ordered NbWSe0.5Te3.5 (P3m1, no. 156), bismuth-for-tellurium substitution (site 6 of 7), 1 of 21 replaced; rev-vdW-DF2; D(E) averaged from about 0.4 eV below to about 0.4 eV above EF: 0.529 states/eV per atom
francium scandium silver chloride (Fr2ScAgCl6) (Fm-3m, no. 225), (110) facet, thickness t = 14.7 Å; HSE06; mean nearest-neighbour distance: 2.748 angstrom; slab thickness between the outermost nuclei: 14.68 angstrom; minimum interatomic distance: 2.376 angstrom
pseudobrookite-type Sc2TiO5, (001) facet, thickness t = 10.0 Å; r2SCAN+D3(BJ); electron affinity (EA): 3.8 eV
IrSF (P3m1, no. 156), sheet, 4 monolayers; HSE06+D3(BJ) (remark: doubtful); electron affinity (EA): 3.6 eV
CdI2-type HfTe2; HSE06+D3(BJ) (remark: doubtful); D(E) averaged from about 0.4 eV below to about 0.4 eV above EF: 0.130 states/eV per atom
intermetallic MnPd10 (C2/m, no. 12), (001) facet, thickness t = 11.8 Å; GAM; D(E) averaged from about 0.2 eV below to about 0.2 eV above EF: 1.339 states/eV per atom; spin polarisation in the vicinity of the Fermi level: -27.88 %; largest on-site spin moment: 4.087 Bohr magnetons
lithium cadmium aluminum selenide (LiCd2AlSe4) (I-4, no. 82), tin-for-aluminum substitution, 1 of 5 replaced; SevenNet-l3i5 (machine-learned potential); substitution energy: 1.6 eV
Sn4GeSe10 (P-3m1), In substituting for Sn (site 2 of 2), 1 in 12; rVV10 (remark: doubtful: it relaxed to a cell whose proportions differ from the given one's by over 8%); substitution energy: 0.2 eV
MnB2TiO6 (R-3, no. 148); HSE06; formation energy per atom: -2.6 eV/atom
intermetallic Hf3Rh2In3 (P-62m, no. 189), platinum-for-rhodium substitution, 1 of 6 replaced; GAM; substitution energy: 0.0 eV
intermetallic TiNb2Mo4Al (R-3m, no. 166), (10-10) facet, thickness t = 5.2 Å; HSE06; work function φ: 3.8 eV
ordered CsNa0.5Li0.5Te0.75Se0.25 (Fmm2, no. 42); PET-OMat-S+D3(BJ) (machine-learned potential); formation energy per atom: -1.1 eV/atom
Cd4SSe2Te (I-42m), (100) surface, 6.1 Å film; HISS (remark: doubtful: it includes the strain energy of another functional's geometry); E_surf: 0.4 J m-2
intermetallic MnPd4Al5 (P4/mmm, no. 123), (110) facet, thickness t = 8.5 Å; HSE06; D(E) averaged from about 0.2 eV below to about 0.2 eV above EF: 0.289 states/eV per atom; largest on-site spin moment: 4.151 Bohr magnetons
calcium bismuth oxide (CaBi2O4) (Fdd2, no. 43), (010) facet, thickness t = 11.9 Å; SOGGA (remark: doubtful: it includes the strain energy of another functional's geometry); E_surf: 0.5 J m-2
Mg6La2Ge3, (10-10) film, about 7 Å thick (on the ordered crystal's own axes), with Pb for the outermost Ge; v2-sregTM; work function φ: 3.8 eV